* second intermediate in the aqueous cleavage of the Ge-N bond of Ge(OH)3-NHGe(OH)3 (a cluster model of the oxidised surface of a nitride of Ge) by water, 3 further explicit waters, in pure water, associative path; at this point: adduct: ωB97M-V/SMD//B3LYP-D4 Wiberg bond index (WBI) for the Ge-N bond to the departing group 0.42, IAO atomic charge at the Ge centre 1.71 e, IAO partial charge of the leaving nitrogen atom -0.88 e
* first transition state in the aqueous cleavage of the Ge-N bond of Ge(OH)3-NHGeH3 (a cluster model of germanium oxynitride) by HF with H3O⁺, 3 further explicit waters, etchant at 1 mol/L, its parts already together, associative path; at this point: Ge-F forms and H transfer: ωB97M-V/SMD//B3LYP-D4 Wiberg bond index (WBI) for the Ge-N bond to the departing group 0.58, IAO atomic charge at the Ge centre 1.73 e, IAO partial charge of the leaving nitrogen atom -0.86 e, WBI of the forming Ge–F bond 0.15
* second transition state in the aqueous cleavage of the Ge-N bond of Ge(OH)3-NH2 (a cluster model of the oxidised surface of a nitride of Ge) by HF2⁻, 3 further explicit waters, etchant at 1 mol/L, associative path; at this point: Ge-F forms: ωB97M-V/SMD//B3LYP-D4 Wiberg bond index (WBI) for the Ge-N bond to the departing group 0.45, IAO atomic charge at the Ge centre 1.72 e, IAO partial charge of the leaving nitrogen atom -0.75 e, WBI of the forming Ge–F bond 0.14
* the second transition state in the aqueous cleavage of the Ge-N bond of Ge(OH)3-NHGe(OH)3 (a cluster model of the oxidised surface of a nitride of Ge) by water, 3 further explicit waters, in pure water, associative path; at this point: 2 H transfers: ωB97M-V/SMD//B3LYP-D4 Wiberg bond index (WBI) for the Ge-N bond to the departing group 0.55, IAO atomic charge at the Ge centre 1.72 e, IAO partial charge of the leaving nitrogen atom -0.89 e
* third transition state in the aqueous cleavage of the Ge-N bond of Ge(OH)3-NHGe(OH)3 (a cluster model of the oxidised surface of a nitride of Ge) by water, 3 further explicit waters, in pure water, associative path; at this point: Ge-N breaks: ωB97M-V/SMD//B3LYP-D4 Wiberg bond index (WBI) for the Ge-N bond to the departing group 0.15, IAO atomic charge at the Ge centre 1.75 e, IAO partial charge of the leaving nitrogen atom -0.94 e
* third intermediate in the aqueous cleavage of the Ge-N bond of Ge(OH)3-NHGeH3 (a cluster model of germanium oxynitride) by F⁻, 3 further explicit waters, etchant at 1 mol/L, associative path; at this point: adduct: ωB97M-V/SMD//B3LYP-D4 Wiberg bond index (WBI) for the Ge-N bond to the departing group 0.42, IAO atomic charge at the Ge centre 1.68 e, IAO partial charge of the leaving nitrogen atom -0.86 e, new-bond Ge–F Wiberg index 0.46
* intermediate in the aqueous cleavage of the Ge-N bond of Ge(OH)3-NH2 (a cluster model of the oxidised surface of a nitride of Ge) by HF, 3 further explicit waters, etchant at 1 mol/L, associative path; at this point: adduct: ωB97M-V/SMD//B3LYP-D4 Wiberg bond index (WBI) for the Ge-N bond to the departing group 0.49, IAO atomic charge at the Ge centre 1.76 e, IAO partial charge of the leaving nitrogen atom -0.76 e, new-bond Ge–F Wiberg index 0.49
* first transition state in the aqueous cleavage of the Ge-N bond of Ge(OH)3-NH2 (a cluster model of the oxidised surface of a nitride of Ge) by F⁻, 3 further explicit waters, etchant at 1 mol/L, associative path; at this point: Ge-F forms: ωB97M-V/SMD//B3LYP-D4 Wiberg bond index (WBI) for the Ge-N bond to the departing group 0.80, IAO atomic charge at the Ge centre 1.71 e, IAO partial charge of the leaving nitrogen atom -0.95 e, WBI of the forming Ge–F bond 0.13
* the second transition state in the aqueous cleavage of the Ge-N bond of Ge(OH)3-NH2 (a cluster model of the oxidised surface of a nitride of Ge) by F⁻, 3 further explicit waters, etchant at 1 mol/L, associative path; at this point: H transfer: ωB97M-V/SMD//B3LYP-D4 Wiberg bond index (WBI) for the Ge-N bond to the departing group 0.60, IAO atomic charge at the Ge centre 1.73 e, IAO partial charge of the leaving nitrogen atom -0.84 e
* first transition state in the aqueous cleavage of the Ge-N bond of Ge(OH)3-NHGeH3 (a cluster model of germanium oxynitride) by HF, 3 further explicit waters, etchant at 1 mol/L, associative path; at this point: Ge-F forms: ωB97M-V/SMD//B3LYP-D4 Wiberg bond index (WBI) for the Ge-N bond to the departing group 0.62, IAO atomic charge at the Ge centre 1.74 e, IAO partial charge of the leaving nitrogen atom -0.87 e, WBI of the forming Ge–F bond 0.12